{"formula": "(0001) face of bare cobalt", "case": "ordered monolayer of the alcohol C10H5F17O (R-OH → RO* + ½ H2, R = 1H,1H,2H,2H-perfluorodecyl)", "xc": "rev-vdW-DF2", "remark": "not checked against measurements; a small difference, which magnifies errors", "differential reaction energy per molecule from 2.72 to 3.17 molecules/nm² (negative = favorable) [eV]": -1.5, "differential reaction energy per molecule from 3.17 to 3.81 molecules/nm² (negative = favorable) [eV]": -1.4}
{"formula": "H-capped Ge(111) (every first-layer Ge bearing a single H)", "case": "ordered monolayer of the alkyne C12H5F17 (Ge-H* + R-C≡CH → Ge-CH=CHR*, R = 1H,1H,2H,2H-perfluorodecyl)", "xc": "rev-vdW-DF2", "remark": "not checked against measurements; a small difference, which magnifies errors", "differential reaction energy per molecule from 2.41 to 2.89 molecules/nm² (negative = favorable) [eV]": -3.3, "differential reaction energy per molecule from 2.89 to 3.61 molecules/nm² (negative = favorable) [eV]": -2.2}
{"formula": "unmodified NiAl (110) surface", "case": "ordered monolayer of the thiol C18H38S (R-SH → RS* + ½ H2, R = octadecyl)", "xc": "r2SCAN+rVV10 on rev-vdW-DF2 geometries", "remark": "not checked against measurements; a small difference, which magnifies errors", "differential reaction energy per molecule from 3.46 to 4.33 molecules/nm² (negative = favorable) [eV]": -2.5}
{"formula": "unmodified TiC (100) surface", "case": "ordered monolayer of the phosphonic acid C8H19O3P (R-PO(OH)2 → RPO3H* + ½ H2, R = octyl)", "xc": "r2SCAN+rVV10 on rev-vdW-DF2 geometries", "remark": "not checked against measurements; a small difference, which magnifies errors", "differential reaction energy per molecule from 3.06 to 3.57 molecules/nm² (negative = favorable) [eV]": -3.5, "differential reaction energy per molecule from 3.57 to 4.29 molecules/nm² (negative = favorable) [eV]": -2.3}